{"formula": "K + Zn system (two neutral atoms in free space)", "case": "vs. E_cm, classical scattering on the repulsive part of V(r), lowest state found", "xc": "scalar-relativistic PBE0", "remark": "not checked against measurements", "momentum-transfer cross section at 100 eV [Å²]": 3.46, "momentum-transfer cross section at 300 eV [Å²]": 1.98, "momentum-transfer cross section at 1000 eV [Å²]": 1.02, "momentum-transfer cross section at 3000 eV [Å²]": 0.504}